Simulation summary

r2SCAN meta-GGA gives monoclinic ZnSiSbAs [C2, No. 5] (superlattice period 3 + 3) a theoretical energy band gap of 0.67 eV.